According to transition-state theory on r2SCAN+rVV10, the reaction Mo(CO)6 → Mo(CO)5* + CO* at a full inhibitor layer of benzotriazole (bound by benzotriazole → C6H4N3* + ½ H2; 5.0 per nm²), less one molecule per cell, on clean (100)-oriented TiN surface (supercell area 1.78 nm², p_gas = 10 Pa) (remark: not checked against measurements; a higher saddle may lie on the way; a structure isn't fully relaxed; with estimated vibrations) has a log10 of the net rate per site in s⁻¹, ignoring competing reactions (150 °C) of -38.9, a log10 of the net rate per site in s⁻¹, ignoring competing reactions (250 °C) of -31.8 and a log10 of the net rate per site in s⁻¹, ignoring competing reactions (350 °C) of -27.2.

At the transition-state theory on r2SCAN+rVV10 level, HfCl4 adsorbed on a full inhibitor layer of aniline (bound by aniline → C6H6N* + H*; 1.7 per nm²), less one molecule per cell, on amorphous HfO2 with no terminating surface groups (1.19 nm² supercell) (remark: not checked against measurements; one patch of a glass that a learned potential made; the reference layer relaxed to a lower form; with estimated vibrations) shows a Arrhenius activation energy of molecular desorption (250 °C) of 2.99 eV, a log10 of the prefactor of molecular desorption in s⁻¹ (250 °C) of 17.1, a log10 of the rate constant of molecular desorption in s⁻¹ (150 °C) of -18.5, a log10 of the rate constant of molecular desorption in s⁻¹ (250 °C) of -11.7 and a log10 of the rate constant of molecular desorption in s⁻¹ (350 °C) of -7.1.

According to transition-state theory on rev-vdW-DF2//r2SCAN+rVV10, the reaction O-H* + HfCl4 → O-HfCl3* + HCl at a full inhibitor layer of (dimethylamino)dimethyl(octyl)silane (bound by SiMe2(nOct)(NMe2) + H* → SiC10H23* + C2H7N; 2.8 per nm²), less one molecule per cell, on amorphous SiO2 with 4.1 OH/nm² (supercell area 1.45 nm², p_gas = 10 Pa) (remark: not checked against measurements; an unconfirmed saddle; one patch of a glass that a learned potential made; the reference layer relaxed to a lower form; the separated products may be too high; the slab has a lower form; with estimated vibrations) has a log10 of the net rate per site in s⁻¹, ignoring competing reactions (150 °C) of -1.3, a log10 of the net rate per site in s⁻¹, ignoring competing reactions (250 °C) of -1.2 and a log10 of the net rate per site in s⁻¹, ignoring competing reactions (350 °C) of -1.0.

According to optB88-vdW//r2SCAN+rVV10, ZrCl4 adsorbed on a full inhibitor layer of butanethiol (bound by BuSH → C4H9S* + ½ H2; 6.1 per nm²) on bare W(110) (1.48 nm² cell) (remark: not checked against measurements) has a molecular adsorption energy (negative if bound) of -0.50 eV.

At the rev-vdW-DF2//r2SCAN+rVV10 level, the reaction O-[C3H9Si]* + Hf(NMe2)4 → O-Hf(NMe2)3* + [C3H9Si]NMe2 (Hf(NMe2)4 = tetrakis(dimethylamido)hafnium) at a full inhibitor layer of (dimethylamino)trimethylsilane (bound by SiMe3(NMe2) → SiC3H9* + C2H6N*; 1.1 per nm²) on Ru(0001), with a quarter layer of O in hcp hollows (2×2) (1.76 nm² cell) (remark: not checked against measurements) shows a reaction energy (from the separated reactants to the adsorbed products) of -1.76 eV.